Compound	Space group	System	Theory	Result
Ba2SnIn	Cm	uniaxially strained by -3% along [100]	r²SCAN	calculated band gap 0.00 eV
Ti5TaRu6	Cmmm	biaxial ε∥ = -2%, (100) plane	r²SCAN	density of states within about 0.4 eV of the Fermi level 0.406 states/eV per atom; energy relative to the unstrained cell 16.95 meV/atom; mean in-plane stress, positive in tension -9.201 GPa